Calculated properties

amorphous In-Ga-Zn oxide (In:Ga:Zn = 5:1:6), Zn atom (bonded to 4 O; 2.58 Å from the defect) at an O vacancy (charge +2; the missing O was bonded to 4 Zn; nearest metals Zn at 2.5 Å, Zn at 2.6 Å, Zn at 2.6 Å, Zn at 2.9 Å and Zn at 3.0 Å) by DFT (r2SCAN) (remark: not checked against measurements; a learned potential made the glass; without the cell's charged background, about 0.2 eV higher per unit of positive charge; with the core hole its sign may differ) → Zn 1s BE shift (initial state only) vs. mean Zn BE of the defect-free film 0.26 eV, Zn 1s binding energy shift without final-state effects, relative to the same atom in the absence of the defect 0.34 eV
zinc-blende GeSi (space group F4̄3m), Oᵢ–Hᵢ pair, an ordered alloy, net spin 1 μB at charge 0 and 0 μB at charge -1 by hybrid DFT (HSE06) (remark: one charge is never the lowest (negative U)) → generalized coordinate change ΔQ, charge states 0/-1 3.67 amu^½ Å, maximum ionic displacement between the 0 and -1 charge states 0.34 angstrom
pristine (010) facet of β-phase Ga₂O₃, surface O atom (bonded to H and 2 Ga; 0.1 Å below the adsorbate-free surface's top heavy atom) beside reacted HCOOH (split into CHO2 (on Ga) and H (on O)), coverage 0.73 per nm² by HSE06 ΔSCF on r²SCAN+rVV10 geometries (remark: its lab check passed, but had no case like this; the surface is metastable, as it has a lower form; other products may be lower) → O 1s core ionization energy (relative to the vacuum level of the surface with no adsorbate, calibrated using one experimental peak) 538.61 eV, O 1s core-level shift with respect to the substrate line 2.32 eV
a shorted capacitor of polar (Pca21) Hf0.5Zr0.5O2 (111) between Rh(111) electrodes, 6 cation planes thick, ordered alloy, fcc Rh strained to fit the film, abrupt single-domain model, polarization counted from cubic fluorite, with 1/2 O removed and 1/2 F added for each outermost cation at its top interface, polarized toward the top interface, at the interface that the polarization points toward by r²SCAN+rVV10 (remark: not checked against measurements) → greatest out-of-plane protrusion of the film's O atoms past its interfacial cation layer 0.71 angstrom
outward hopping of H atoms at the RuAl(110) surface with Al/Ru termination, the most weakly bound atom of an adsorbed layer of 10.5 H atoms/nm² (8 per cell), with the others left on the surface, from its most stable site up to 2.15 Å deep to that on the surface by rev-vdW-DF2 (remark: not checked against measurements) → overall electronic energy barrier (w/o ZPVE) 0.06 eV, shift in activation energy due to zero-point vibrations -0.07 eV, pre-exponential factor at 300 °C 1.3e+13 s⁻¹
bare Cu(111) surface, C atom (bonded to 3 C and As) of intact adsorbed AsH2(tBu), coverage 1.14 per nm² by RPBE ΔSCF on r²SCAN+rVV10 geometries (remark: not checked against measurements; the hole is probably overscreened in this small cell) → core-level C 1s binding-energy shift (relative to C bonded to 3 C and As in gaseous AsH2(tBu), after adding the adsorbate-free surface's work function) -0.82 eV
bare Ru(0001) surface, O atom (bonded to P, and to Ru of the surface) of intact adsorbed BuPO3H2, coverage 0.63 per nm² by r²SCAN ΔSCF on r²SCAN+rVV10 geometries (remark: its lab check passed, but had no case like this) → O 1s binding energy (referenced to the Fermi level, calibrated to one measured line) 531.42 eV
amorphous In-Ga-Zn oxide (In:Ga:Zn = 4:1:1), Ga atom (bonded to 4 O; to 5 O without the defect; 2.64 Å from the defect) at interstitial H (charge +1; as a hydroxyl; nearest metals Ga at 2.3 Å, Ga at 2.6 Å, In at 2.7 Å, Zn at 3.2 Å and In at 3.2 Å) by DFT (r2SCAN) (remark: not checked against measurements; a learned potential made the glass; without the cell's charged background, about 0.2 eV higher per unit of positive charge; with the core hole its sign may differ) → Ga 1s BE shift (initial state only) vs. mean Ga BE of the defect-free film -0.28 eV, Ga 1s binding energy shift without final-state effects, relative to the same atom in the absence of the defect 0.00 eV